{"compound": "PtPd3In4 intermetallic", "space_group": "R-3m", "system": "neutral missing Pt atom, 32-atom cell, from the pure elements", "method": "hybrid DFT (HSE06)", "remark": "doubtful: it includes the strain energy of another functional's geometry", "formation energy [eV]": 1.31}
{"compound": "Fe2Co5 intermetallic", "space_group": "C2/m", "method": "DFT (r2SCAN)", "remark": "doubtful", "volume [Å³/atom]": 11.1}
{"compound": "alpha-OsP4", "system": "(010)-oriented surface, 14.0 Å film", "method": "DFT (r2SCAN)", "surface energy [J/m2]": 1.62}
{"compound": "barium magnesium germanide Ba2Mg6Ge3", "space_group": "P31m", "system": "neutral missing Ba atom, 33-atom cell", "method": "r²SCAN-L", "density of states within about 0.4 eV of the Fermi level [states/eV per atom]": 0.372}
{"compound": "Co2ZnAl3 intermetallic", "space_group": "P4/mmm", "system": "(101)-oriented surface, 8.2 Å film", "method": "hybrid DFT (HSE06)", "computed band gap [eV]": 0.00}
{"compound": "AgGaSTe", "space_group": "I212121", "system": "Bi dopant on a Te site, 1 in 8", "method": "PET-OMAD-S+D3(BJ) (machine-learned potential)", "substitution energy [eV]": 1.11}
{"compound": "LaRuNiAs2", "space_group": "P4/nmm", "method": "DFT (LDA)", "density of states within about 0.2 eV of the Fermi level [states/eV per atom]": 0.603}
{"compound": "LaAu2Zn2 intermetallic", "space_group": "I4/mmm", "system": "neutral missing La atom, 25-atom cell, from the pure elements", "method": "DFT-PBEsol", "formation energy [eV]": 3.70}
{"compound": "ZnGa2PoTe3", "space_group": "Cm", "method": "DFT-PBEsol", "density [g/cm³]": 6.261, "mean distance to the nearest neighbour [Å]": 2.653, "lattice constant a [Å]": 8.358, "lattice constant b [Å]": 8.438, "lattice constant c [Å]": 7.268, "β of the conventional cell [°]": 124.5}
{"compound": "Ti8O15", "space_group": "P-1", "system": "F substituting for O (site 14 of 15), 1 in 30", "method": "AM05+SOC", "density of states within about 0.4 eV of the Fermi level [states/eV per atom]": 0.545, "net spin moment of the cell [μB]": 2.309, "largest spin moment on one atom [μB]": 0.382, "largest orbital moment on one atom, in size [μB]": 0.007}
{"compound": "calcium zinc gallium silicide CaZn2GaSi", "system": "(100)-oriented film, about 8 Å thick (on the ordered crystal's own axes), with Ba for the outermost Ca", "method": "optB88-vdW", "density of states within about 0.2 eV of the Fermi level [states/eV per atom]": 0.342}
{"compound": "Sr2Cu2ZnO2Se2", "space_group": "I4/mmm", "system": "(100)-oriented surface, 6.0 Å film", "method": "DFT-PBEsol", "surface energy [J/m2]": 0.84}